Calculated properties

optB88-vdW run on WSeS [P-3m1, no. 164], nanosheet, 5 layers thick (remark: doubtful) finished: valence band maximum below the vacuum level = 4.71 eV
DFT-HSE06 run on β-Si3N4 [P63/m], (0001) surface, 4.4 Å film finished: valence band maximum below the vacuum level = 6.64 eV
DFT-HSE06 run on MgTiO3, neutral vacancy on the O sublattice in a sheet, supercell size: 30 atoms (remark: doubtful) finished: valence band maximum below the vacuum level = 3.12 eV
DFT-PBEsol run on rock-salt SrSe (110) [Fm-3m, no. 225], film thickness 6.6 Å finished: valence band maximum below the vacuum level = 3.78 eV
PBE+D3(BJ) run on ScSbSe2Te [R3m], sheet, 2 layers (remark: doubtful) finished: valence band maximum below the vacuum level = 6.01 eV
DFT-PBE run on NbN [I41md], (110) surface, 13.4 Å film finished: valence band maximum below the vacuum level = 2.98 eV
PBE+D3 run on Ga3Te2S, sheet finished: valence band maximum below the vacuum level = 5.48 eV
DFT-PBE run on CdZnSeTe (11-20) [R3m, no. 160], film thickness 12.7 Å finished: valence band maximum below the vacuum level = 5.11 eV
PBE0@PBE run on Al2PSb [R3m], (11-20) surface, 12.4 Å film finished: valence band maximum below the vacuum level = 5.56 eV
SCAN run on corundum-type In2O3 (10-11), film thickness 9.2 Å finished: valence band maximum below the vacuum level = 6.95 eV [experiment: In2O3 (Ia-3): ionisation energy = 8.15 eV]
PBEsol+D3 run on InGaP2 [P3m1], (11-20) surface, 10.0 Å film finished: valence band maximum below the vacuum level = 5.32 eV
HSE06@PBE run on HgCdS2 [P63mc], (10-10) surface, 3.6 Å film finished: valence band maximum below the vacuum level = 6.12 eV
DFT-PBE run on cubic ZrOS (001), film thickness 5.7 Å finished: valence band maximum below the vacuum level = 5.54 eV
rVV10 run on BiTeI [P63mc, no. 186], nanosheet, layer count 1 (remark: doubtful) finished: valence band maximum below the vacuum level = 5.66 eV
DFT (LDA) run on SnZnSe2 [R3m], sheet, 1 layer (remark: doubtful) finished: valence band maximum below the vacuum level = 5.59 eV
DFT-r2SCAN run on α-PbO [P4/nmm, no. 129], nanosheet, layer count 1 finished: valence band maximum below the vacuum level = 4.79 eV